DFT results

AgRuV2 in P4/nmm, no. 129 | r2SCAN meta-GGA | mass density 9.04 g cm⁻³ | decomposition energy (negative if stable) 28 meV/atom | crystal binding energy relative to isolated atoms 4.88 eV per atom | Fermi-level density of states 0.57 per eV per atom